First-principles data

Q: What does SevenNet-l3i5+D3(BJ) (machine-learned potential) give for LaHfNbO6 [P-31c]?
A: The ΔE$_f$ is -3.23 eV per atom.

Q: What does DFT (PBEsol) give for rhombohedral Hg$_4$Cd$_3$Se$_2$Te$_5$ [R3m]?
A: The lowest q = 0 optical phonon frequency ν$_{opt}$ (minus sign if imaginary) is 13.53 1/cm.

Q: What does hybrid DFT (HSE06) give for RbLi2F3 [Immm, #71]?
A: The electron band mass is 0.56 m_e.

Q: What does hybrid DFT (HSE06) give for rhombohedral KAlC$_2$O$_6$ [R$\bar{3}$]?
A: The calculated direct band gap is 7.143 eV.